Computed values

PET-OMat-S (machine-learned potential) predicts that H3InZn [Pm-3m, cubic] (remark: doubtful: the cell is unstable against strain in DFT) has a bulk modulus of 49 GPa.

PET-MAD-S 1.6 (machine-learned potential) predicts that C2HfTa [P4/mmm, tetragonal] has a bulk modulus of 241 GPa.

optB88-vdW gives VTaC2 [P4/mmm] a bulk modulus of 308 GPa.

PET-OMAD-S (machine-learned potential) gives GePb [F-43m, cubic] a bulk modulus of 39 GPa.

SevenNet-0 (machine-learned potential) predicts that MgPdO2 [Pmna] has a bulk modulus of 120 GPa.

SevenNet-0 (machine-learned potential) predicts that KCl (muriate of potash) has a bulk modulus of 13 GPa. When it is measured, the bulk modulus is 17.4 GPa (ultrasonic).

DFT (PBE) predicts that rock-salt InN [Fm-3m] has a bulk modulus of 154 GPa. Measurements on it find a bulk modulus of 170 GPa (rocksalt).

MACE-MPA-0+D3(BJ) (machine-learned potential) predicts that Y2ZrO5 [C2/c] has a bulk modulus of 142 GPa.

SevenNet-l3i5+D3(BJ) (machine-learned potential) predicts that In3AlAs4 [P3m1] has a bulk modulus of 57 GPa.

MACE-MPA-0 (machine-learned potential) predicts that AuO2Sb [R-3m, rhombohedral] has a bulk modulus of 74 GPa.

EAM (force field) gives alpha-zirconium a bulk modulus of 97 GPa. Experimentally, it has a bulk modulus of 91 GPa (hexagonal).

DFT (PBEsol) predicts that Sn3Si5 [Cmm2] has a bulk modulus of 68 GPa.

DFT (PBEsol) gives cuprite dicopper oxide a bulk modulus of 136 GPa. Measurements on it find a bulk modulus of 111.96 GPa (298 K, adiabatic).

revPBE+D3(BJ) predicts that Li3Pb [Fm-3m] (on the lattice of Li3Ge) has a bulk modulus of 72 GPa.

PET-MAD-S 1.6+D3(BJ) (machine-learned potential) gives Ti3Pt3Ge2Si [C222] a bulk modulus of 170 GPa.

DFT (PBEsol) gives Mo (molybdenum) a bulk modulus of 278 GPa. In the lab, Mo (Im-3m) shows a bulk modulus of 261.2 GPa (bcc, polycrystal, 293 K).